First-principles data

compound, space group, system, method, "coherence (tunnelling) conductivity normalised to total κ_L at 300 K (BTE, MLIP force constants) [%]", four-phonon scattering rate normalized to the total rate for heat-carrying phonons at 300 K (BTE with MLP force constants) [%], thermal-conductivity-weighted median phonon mean free path at 300 K from the BTE with a machine-learning interatomic potential [nm], lattice thermal conductivity along the a axis at 300 K from the Boltzmann transport equation with a machine learning interatomic potential [W m⁻¹ K⁻¹], phononic thermal conductivity κ_ph parallel to the crystallographic b axis at 300 K from the BTE with a machine learning potential (MLP) [W m⁻¹ K⁻¹], κ_L along c at 300 K (MLIP-BTE) [W m⁻¹ K⁻¹], observed
CrRe2Au2HgB6P12, P-62m, temperature: 300, "Boltzmann equation in PET-MAD, on a structure that the potential relaxed and DFT didn't", 1.68, 7.9, 81.3, 22.62, 22.62, 20.90, -
CaBi2Te4, R-3m, temperature: 300, "Boltzmann equation in PET-MAD, on a structure that the potential relaxed and DFT didn't", 6.63, 8.2, 26.7, 2.45, 2.45, 0.63, -
KV4O10F, Cmc21, temperature: 300, "Boltzmann equation in PET-MAD, on a structure that the potential relaxed and DFT didn't", 39.00, 11.0, 4.0, 0.83, 1.72, 1.71, -
alumina, C2/m, temperature: 300, "Boltzmann equation in PET-MAD, on a structure that the potential relaxed and DFT didn't", 1.22, 3.4, 44.1, 25.69, 45.61, 36.68, "Al2O3 (corundum, R-3c): thermal conductivity 0.3 W/(cm K) (in the basal plane, 298 K); Al2O3 (sapphire, R-3c): thermal conductivity 40 W/(m K) (single crystal, along c, 298 K)"
PbCu2O2, I41/acd, temperature: 300, "Boltzmann equation in PET-MAD, on a structure that the potential relaxed and DFT didn't", 32.14, 17.4, 10.8, 0.73, 0.73, 0.56, -
lanthanum(III) tungstate, C2/c, temperature: 300, "Boltzmann equation in PET-MAD, on a structure that the potential relaxed and DFT didn't", 30.73, 9.2, 8.4, 1.29, 1.19, 1.11, -
ZnBeSiO4, I-4, temperature: 300, "Boltzmann equation in PET-MAD, on a structure that the potential relaxed and DFT didn't", 0.70, 4.3, 106.7, 18.29, 18.29, 21.77, -
LiInSn3O8, P63mc, temperature: 300, "Boltzmann equation in PET-MAD, on a structure that the potential relaxed and DFT didn't", 2.38, 4.1, 111.6, 13.63, 13.63, 9.00, -